We ran rev-vdW-DF2 on a 6-atom Ir cluster on α-cristobalite SiO2(101) with 4.9 single silanols per nm² (lowest form found, unreacted with the surface) (remark: the same calculation in r2SCAN+rVV10 missed its lab check; may include a change of the surface itself; rests on an intact structure that is metastable against reacting with the surface; a cluster changed between flat and heaped in this method; the flat form isn't level) and found that its energy released per atom when isolated adatoms aggregate into the cluster (positive if exothermic) is 3.08 eV, its energy to remove one atom from the cluster as an isolated adatom is 4.61 eV, its ΔE per atom relative to bulk metal is 3.10 eV, its average energy per atom needed to remove all atoms of the cluster from the surface to vacuum as free atoms is 4.61 eV, its splitting energy into 4-atom + 2-atom adsorbed clusters is 4.69 eV and its splitting energy into 3-atom + 3-atom adsorbed clusters is 5.48 eV.

When the reaction [C5H7O2]* + Hf(NMe2)4 → NMe2* + [C5H7O2]Hf(NMe2)3* (Hf(NMe2)4 = tetrakis(dimethylamido)hafnium) at a full inhibitor layer of acetylacetone (enol) (bound by Hacac + OH* → C5H7O2* + H2O; 3.6 per nm²) on amorphous Al2O3 with 7.2 OH per 100 Å² of surface (1.11 nm² supercell) is calculated with r²SCAN+rVV10 (remark: not checked against measurements; one patch of a glass that a learned potential made; the slab has a lower form), the reaction energy before product desorption, relative to the separated reactants is 0.18 eV.